Calculated properties

When Fe substituting for W (4-fold site) in La2W3O12 (C2/c) (1 in 6) is calculated with N12, the calculated largest spacing between adjacent energy levels near the Fermi level is 1.104 eV and the calculated ε(lowest unoccupied) − ε(highest occupied) is 1.104 eV. When the (010) orthorhombic Mg5 S1 Se4 surface (Immm, #71) (10.8 Å film) is calculated with GGA-PBEsol, the electron affinity (EA) is 3.25 eV. When tetragonal Mn3 Ni1 Si4 Y2 (P$\bar{4}$m2, #115) is calculated with HSE06 (remark: doubtful), the mean atomic volume is 16.9 Å^3/atom. We ran SevenNet-0 (machine-learned potential) on the (11$\bar{2}$0) trigonal C1 Ti2 surface (P$\bar{3}$m1, #164) (9.1 Å film) and found that its specific surface energy is 2.50 J m⁻².